Calculated properties

formula; system; method; max. harmonic vib. freq. [cm-1]
aqueous [MoO2(C2HO4)2(C2H2O4)] complex; "distorted octahedral, singlet, ligand bound by 4 carboxyl O, protonated at carboxyl O ×4; ligand, in any protonation state: oxalate"; B3LYP-D4/C-PCM with no outer waters; 3676
aqueous [CeF4(H2O)3]⁻ ion; distorted capped trigonal prismatic, doublet; B3LYP-D4/C-PCM with no outer waters; 3820